At the r²SCAN+rVV10 level, cesium antimony iodide (P-3m1, no. 164) shows a shear modulus G of 7 GPa and a Young's modulus of 19 GPa.

According to r²SCAN+U, the (110) surface of double perovskite Ba2NiMoO6 (Fm-3m) has a surface energy of 1.02 J/m^2.

At the RPBE level, the (100) surface of Mg3TiO4 (Pm-3m) shows a Cl adsorption energy (RPBE) of -2.59 eV.

At the r²SCAN+rVV10 level, LaIn<sub>3</sub>S<sub>6</sub> (P2<sub>1</sub>/m, no. 11) shows a volumetric mass density of 5.03 g cm⁻³, an energy relative to the most stable decomposition products of 18 meV atom⁻¹ and a cohesion energy of 4.25 eV atom⁻¹. Measurements on LaIn3S6 (orthorhombic, Pbam) find a density of 4.1 g/cm³ (directly measured density).

According to r2SCAN meta-GGA, Mg4In2N (I41/amd) has a volume of 18.1 Å3/atom.

At the r2SCAN meta-GGA level, a Na<sub>8</sub>TbPaMo<sub>8</sub>O<sub>32</sub>(100) slab (I-4, no. 82) (remark: perhaps lowered by a distortion) shows a surface energy of 0.65 J/m^2.

According to r²SCAN+U, ZnMnGe<sub>2</sub>O<sub>6</sub> (C2/c, no. 15) has a volumetric mass density of 4.87 g cm⁻³ and an energy relative to the most stable decomposition products of 21 meV atom⁻¹.

According to r2SCAN meta-GGA, a hexagonal close-packed nickel(10-10) slab has an electron work function of 4.73 eV. As measured, Ni (Fm-3m) has a work function of 5.35 eV.

According to TASK, InAl<sub>2</sub>As<sub>3</sub> (Cc, no. 9) has a theoretical energy band gap of 2.50 eV.

According to r2SCAN meta-GGA, LaRhGe3 (I4mm) has a volume of 19.9 Å3/atom.

According to r2SCAN meta-GGA, Sc8Cu4Ga32S (P4/mmm) (no spin) has a volume of 16.7 Å3/atom.

At the r²SCAN+rVV10 level, OsSi<sub>4</sub>P<sub>4</sub> (P1, no. 1) shows a volume of 16.8 Å3/atom.

At the the study of adsorption in HSE06+D4 (starting from r²SCAN's structures) level, a Ti<sub>3</sub>IrN(130) slab (Cmcm, no. 63) shows an E<sub>ads</sub>(H) from HSE06+D4 of -1.245 eV.

At the r2SCAN meta-GGA level, Sc<sub>3</sub>Co<sub>4</sub>P<sub>4</sub> (Immm, no. 71) shows a lowest formation energy of an A<sub>B</sub> + B<sub>A</sub> antisite defect pair of 3.62 eV.

According to r2SCAN meta-GGA, the (332) surface of WMo8 (I4/mmm) has a surface energy of 3.18 J/m^2.

At the r2SCAN meta-GGA level, Mn<sub>3</sub>Pt<sub>7</sub> (C2/m, no. 12) shows a volume of 14.9 Å3/atom.

At the HSE06 hybrid DFT level, LiBa4CuO4(CO3)2 (I-42m) shows a formation energy from the elements of -2.17 eV atom⁻¹.

At the r²SCAN+rVV10 level, Na<sub>2</sub>HgPb (Cmcm, no. 63) shows a formation energy from the elements of -0.22 eV atom⁻¹.

According to r2SCAN meta-GGA, MgHf<sub>5</sub>N<sub>6</sub> (C2/m, no. 12) has a volumetric mass density of 12.19 g cm⁻³, an energy relative to the most stable decomposition products of 22 meV atom⁻¹, a cohesion energy of 7.08 eV atom⁻¹ and a Fermi-level density of states of 0.23 per eV per atom.

At the r²SCAN+U level, CsBa<sub>2</sub>Cr<sub>2</sub>F<sub>11</sub> (I4/mmm, no. 139) shows a shear modulus G of 17 GPa and a Young's modulus of 45 GPa.

At the r2SCAN meta-GGA level, GaTi<sub>6</sub>N<sub>4</sub> (Cmcm, no. 63) shows a theoretical energy band gap of 0.00 eV.

According to the study of a defect (r²SCAN, against HSE06's band edges), an In substitutional on Sn in La<sub>3</sub>SnO<sub>6</sub> (R-3, no. 148) has an E<sub>f</sub>(defect) at E<sub>F</sub> = (E<sub>V</sub> + E<sub>C</sub>)/2 for the most favorable chemical potentials of -0.93 eV.

At the r²SCAN+rVV10 level, NbMoSe<sub>4</sub> (Pmmn, no. 59) shows a formation energy from the elements of -0.86 eV atom⁻¹.

At the r2SCAN meta-GGA level, CoPt<sub>3</sub>Si<sub>8</sub> (Pm-3m, no. 221) shows a volume of 15.0 Å3/atom.

At the r2SCAN meta-GGA level, LaMg2Si2 (P4/mmm) shows a formation energy from the elements of -0.53 eV atom⁻¹.

At the r²SCAN+rVV10 level, Ba<sub>3</sub>Ca<sub>4</sub>Au<sub>4</sub> (Immm, no. 71) shows an elongation of the Wulff shape of 1.06, an equilibrium morphology flatness of 1.073, an area fraction of the dominant facet family in the Wulff shape of 26 %, an area-averaged γ of the equilibrium crystal shape (ECS) of 0.60 J/m^2, an energy of formation for a particle 5 nanometres in size of -0.439 eV atom⁻¹ and a sphericity of the equilibrium crystal shape of 0.96.

According to r²SCANh, Ag<sub>2</sub>GaBS<sub>4</sub> (I-4, no. 82) has a formation energy from the elements of -0.51 eV atom⁻¹.

According to r2SCAN meta-GGA, Ti6GaGe (P-6m2) has a magnetic moment of 0.00 Bohr magnetons per atom.

According to r2SCAN meta-GGA, CoAu2O5 (P-1) (remark: the magnetic order is undecided) has a highest magnetic moment on any atom of 1.91 μB, a μ<sub>0M</sub> of 0.31 T, an absolute spin polarisation at the Fermi level of 95 % and an energy change from FM to the most stable non-FM ordering of 3 meV per magnetic atom.

According to r2SCAN meta-GGA, the (110) surface of Pr2InGe2 (P4/mbm) has a surface energy of 0.91 J/m^2.

At the r²SCAN+rVV10 level, a Ba<sub>2</sub>SiSe<sub>2</sub>S<sub>2</sub>(011) slab (P2<sub>1</sub>/m, no. 11) shows a surface energy of 0.44 J/m^2.

At the the study of doping limits (r²SCAN, against HSE06's band edges) level, KGe<sub>3</sub>As<sub>3</sub> (Pbam, no. 55) shows an n-type doping limit below the CBM of 0.05 eV.